Computed values

Crystal, Space group, Theory, Cell volume per atom [Å3/atom]
GaKGeSe2S2, No. 5, HISS, 27.7
SnCaSr2Se4, No. 10, DFT-PBEsol, 28.0